[DFT (r2SCAN)] BaAg2BiAs [#129], Rb_Ba, site fraction 1/8 (remark: doubtful): substitution energy E_sub = 1.78 eV
[DFT (PBEsol)] BaZn3P3 [Pm-3n], In substituting for Zn, 1 in 12: substitution energy E_sub = 0.28 eV
[DFT (r2SCAN)] Sc4Ir3 [#166], La_Sc (7-fold site), site fraction 1/16: substitution energy E_sub = 1.24 eV
[r²SCAN+SOC] Ir2CoGa4 [R-3m], Rh substituting for Ir, 1 in 8: substitution energy E_sub = -0.34 eV
[DFT (r2SCAN)] A15 V3Pd, Mo_V, site fraction 1/24: substitution energy E_sub = 0.36 eV
[DFT (r2SCAN)] VPd9Sn2 [#123], Si_Sn, site fraction 1/4: substitution energy E_sub = 0.62 eV
[DFT (r2SCAN)] aluminum orthovanadate [#30], N_O (next to 2 Al and 1 V), site fraction 1/16: substitution energy E_sub = 4.76 eV
[PET-OMat-S (machine-learned potential)] Ti4P3 [#220], As_P, site fraction 1/12: substitution energy E_sub = 0.70 eV
[optB86b-vdW] BaInSb [#62], Ge_Sb, site fraction 1/8 (remark: doubtful: it includes the strain energy of another functional's geometry): substitution energy E_sub = 0.76 eV
[PET-MAD-S 1.6 (machine-learned potential)] Hf3TiTe8, Se substituting for Te (next to 3 Hf) in a sheet, 1 in 24: substitution energy E_sub = -0.82 eV
[hybrid DFT (HSE06)] ScRuGa3 [Pm-3m], Sn substituting for Ga (14-fold site), 1 in 18: substitution energy E_sub = -0.06 eV
[DFT (PBEsol)] Hf2Co6B [P4/mmm], V substituting for Hf, 1 in 8: substitution energy E_sub = 0.91 eV
[DFT (PBEsol)] yttrium iridate [#227], In_Ir, site fraction 1/8: substitution energy E_sub = -1.51 eV
[rVV10] γ-indium(II) selenide [#160], Ga_Se (site 2 of 2), site fraction 1/14: substitution energy E_sub = 2.45 eV
[r²SCAN+SOC] beta′-Mg9Si5, Ge_Si (site 2 of 3), site fraction 1/10: substitution energy E_sub = -0.35 eV
[TM] Fe2AlB2 MAB phase, Ni_Fe, site fraction 1/10 (remark: doubtful: it includes the strain energy of another functional's geometry): substitution energy E_sub = 0.49 eV
[DFT (PBEsol)] Mo3C2Si [P63/mmc], W substituting for Mo (6-fold site), 1 in 24: substitution energy E_sub = 0.20 eV
[DFT (r2SCAN)] Mg2HgS3 [Fdd2], Ga substituting for Hg, 1 in 4: substitution energy E_sub = 0.06 eV
[PET-OMAD-S (machine-learned potential)] Ba3Ge2Si2 [Immm], Al substituting for Si, 1 in 10: substitution energy E_sub = 0.08 eV
[DFT (PBEsol)] HgIn4P4S [#160], Ga_In (site 2 of 4), site fraction 1/16: substitution energy E_sub = -0.26 eV
[DFT (PBEsol)] Mg3Pt12Ag [#123], In_Mg (site 1 of 2), site fraction 1/6: substitution energy E_sub = 0.85 eV
[DFT (PBEsol)] Sc4HfTiO10 [Cm], Cd substituting for Sc (site 1 of 4), 1 in 12: substitution energy E_sub = 8.59 eV
[hybrid DFT (HSE06)] ordered In0.25Ga0.75Sb [#6], Sn_Ga (site 2 of 3), site fraction 1/12 (remark: doubtful): substitution energy E_sub = 1.18 eV
[hybrid DFT (HSE06)] ZrPtGe [#186], Sn_Ge, site fraction 1/12: substitution energy E_sub = 0.46 eV